Calculated properties

At the r²SCAN level, an O atom (bonded to 1 In, 1 Ga and 1 Zn; 3.62 Å from the defect) at an O vacancy holding two H (charge 0; as two H on metals; the missing O was bonded to 2 In, 1 Ga and 1 Zn; nearest metals Ga at 1.7 Å, Zn at 2.1 Å, In at 2.5 Å, In at 2.8 Å and Ga at 2.9 Å) in underdense amorphous InGaZnO$_{4}$ of density 5.53 g/cm³ (remark: such values missed their lab check; a learned potential made the glass) shows a quadrupole coupling C_Q of ¹⁷O of 6.00 MHz and a field-gradient asymmetry η of 0.56.
According to HSE06 ΔSCF on r2SCAN+rVV10 geometries, a C atom (in C4H13N2Si; bonded to 3 H and N; one of 4 alike) of the adsorbed product of the step O-H* + SiH(NMe2)3 → O-SiH(NMe2)2* + HNMe2 on amorphous SiO$_{2}$ with a surface OH density of 4.1 nm⁻² (areal coverage of 0.69 per square nanometer) (remark: not checked against measurements; one small patch, and a learned potential made the glass; the surface is metastable, as it has a lower form; the product may have lower forms) has a core-level C 1s binding-energy shift (relative to C bonded to 3 H and N in gaseous SiH(NMe2)3) of 0.20 eV.
According to RPBE, cubic elemental silicon (#227) (tensile axis ∥ [211], all other σ$_{ij}$ = 0) (remark: not checked against measurements) has an engineering tensile strain at the peak stress of 20 %.
At the r2SCAN+rVV10//rev-vdW-DF2 level, the elementary step COOH* + * → COH* + O* on Ru(0001) (remark: the same calculation in rev-vdW-DF2 missed its lab check) shows an activation barrier from the adsorbed reactant of 1.24 eV.
According to optB88-vdW//r2SCAN+rVV10, the reaction MoO2Br2 → MoO2Br* + Br* at a full inhibitor layer of (dimethylamino)trimethylsilane (bound by SiMe3(NMe2) → SiC5H14N* + ½ H2; 2.0 per nm²), less one molecule per cell, on bare Mo(110) (1.54 nm² cell) (remark: not checked against measurements; other bonds change too) has a reaction energy (from the separated reactants to the adsorbed products) of -5.39 eV.
According to r2SCAN ΔSCF on r2SCAN+rVV10 geometries, a Cl atom (in Cl5Si2; bonded to Si, and to Hf of the surface; one of 2 alike) of reacted Si2Cl6 (split into Cl5Si2 (on Hf and O) and Cl (on Hf)) on (-111)-oriented monoclinic HfO$_{2}$ after surface hydroxylation (2.3 × 10¹⁴ terminal and 2.3 × 10¹⁴ bridging OH groups/cm²) (areal coverage of 0.76 per square nanometer) (remark: its lab check passed, but had no case like this; other products may be lower) has a core-level Cl 2p3/2 binding energy (from the vacuum level of the adsorbate-free surface, calibrated to one measured line) of 204.83 eV.
At the r2SCAN+rVV10 level, the reaction Hf(NMe2)4 → Hf(NMe2)3* + NMe2* (dissociative adsorption) on bare Ir(111) surface (A = 1.02 nm² per surface cell) shows a zero-point correction to the adsorption energy before reaction of 0.02 eV and a zero-point correction to the reaction energy (from the separated reactants to the product) of -0.03 eV.
According to r2SCAN+rVV10, a free-standing (110) film of 8 cation layers cut from polar orthorhombic (Pca21) Hf0.5Zr0.5O2 (polar axis c, Hf and Zr in alternate planes, with 5 H2O taken up on each face per 37 Å² cell) (remark: not checked against measurements) has a mean bond length in cation layer 1 (counted from the surface, mean of both faces) of 2.135 Å, a mean bond length in cation layer 2 (counted from the surface, mean of both faces) of 2.129 Å, a mean bond length in cation layer 3 (counted from the surface, mean of both faces) of 2.138 Å and a mean bond length in cation layer 4 (counted from the surface, mean of both faces) of 2.136 Å.